Crystal & Symmetry & System & Functional & Remark & Result \\
\hline
Mg6SiO8 & Fm-3m, #225 & electron carriers & HSE06 with spin–orbit coupling & - & Seebeck coefficient at 300 K (doping 1e+18 per cm³) -372 μV/K; Seebeck coefficient at 300 K (doping 1e+19 per cm³) -184 μV/K; Seebeck coefficient at 300 K (doping 1e+20 per cm³) -54 μV/K \\
Mg2SnSiP4 & I-4, #82 & electron carriers & r2SCAN with spin–orbit coupling & - & Seebeck coefficient at 300 K (doping 1e+18 per cm³) -497 μV/K; Seebeck coefficient at 300 K (doping 1e+19 per cm³) -302 μV/K; Seebeck coefficient at 300 K (doping 1e+20 per cm³) -130 μV/K; Seebeck coefficient at 300 K (doping 1e+21 per cm³) -47 μV/K \\
Hg2CdSeS2 & Cmc21 & electrons & r2SCAN with spin–orbit coupling & The undoped crystal's own electrons and holes change the coefficient by 10 μV/K or more up to 10¹⁸ per cm³ at 600 K and up to 10¹⁸ at 900 K, and the second set's often at heavier doping and lower temperature too. Those values hang on the gap, and on giving electrons and holes the same relaxation time. r2SCAN usually makes a gap too narrow. HSE06 gives these bands a gap of 0.79 eV & Seebeck coefficient at 300 K (doping 1e+18 per cm³) -127 μV/K; Seebeck coefficient at 300 K (doping 1e+19 per cm³) -45 μV/K \\
Rb2AgTaS4 & Fddd, #70 & electron carriers & HSE06 with spin–orbit coupling & - & Seebeck coefficient at 300 K (doping 1e+18 per cm³) -706 μV/K; Seebeck coefficient at 300 K (doping 1e+19 per cm³) -507 μV/K; Seebeck coefficient at 300 K (doping 1e+20 per cm³) -310 μV/K; Seebeck coefficient at 300 K (doping 1e+21 per cm³) -118 μV/K \\